DFT-HSE06 gives Y3Si2 [P4/mbm, tetragonal] a formation enthalpy of -0.81 eV per atom. DFT (LDA) gives MnNi2 [I41/amd] (remark: doubtful: it includes the strain energy of another functional's geometry) a formation enthalpy of 0.06 eV per atom. DFT-PBEsol predicts that Ga5InP2As4 [Pm, monoclinic] has a formation enthalpy of -0.30 eV per atom. DFT-r2SCAN predicts that IrCoFeTi3 [I4/mmm, tetragonal] has a formation enthalpy of -0.59 eV per atom. PBEsol+D3(BJ) gives SnRbCl2I [P21/m, monoclinic] (remark: doubtful: it includes the strain energy of another functional's geometry) a formation enthalpy of -1.42 eV per atom. DFT-PBEsol gives Ca3Zn2Ga [P-3m1] a formation enthalpy of -0.29 eV per atom. DFT-PBEsol predicts that Ta2Ru3 [I4/mmm] has a formation enthalpy of -0.20 eV per atom. rVV10 predicts that an ultrathin sheet of Mn2CdBr6 [P-31m, trigonal] (1 ML) has a formation enthalpy of -0.97 eV per atom. BLYP gives IrMn2Sc3Ge3 [Amm2, orthorhombic] (remark: doubtful: it includes the strain energy of another functional's geometry) a formation enthalpy of -0.62 eV per atom. DFT-HSE06 predicts that Sc5SiS4 [I4/m, tetragonal] (remark: doubtful: it includes the strain energy of another functional's geometry) has a formation enthalpy of -1.83 eV per atom. PET-OMat-S (machine-learned potential) gives Mo6NbTa5 [Immm, orthorhombic] a formation enthalpy of -0.16 eV per atom. SevenNet-0 (machine-learned potential) gives Al6Au3Ag5 [Amm2, orthorhombic] a formation enthalpy of -0.19 eV per atom.